Computed values

Calculations on S at the Σ11 (113)[1-10] symmetric tilt grain boundary in bcc Mo (substituting on the most compressed Mo site, one solute atom per 0.99 nm²) with DFT (r2SCAN) (remark: this method missed its lab check) yield a segregation energy from a substitutional site in bulk Mo (negative if bound) of -2.57 eV.
Calculations on Pt at the coincidence interface of Mo(001) with TiN(001) (substituting on the most compressed Mo site, one solute atom per 0.79 nm², matched at 8:9 surface cells, rotated by 45°, TiN strained by -0.7% and -0.7%) with DFT (r2SCAN) (remark: not checked against measurements; an idealized interface, with no sites tried inside the TiN) yield a segregation energy from a substitutional site in bulk Mo (negative if bound) of -0.77 eV.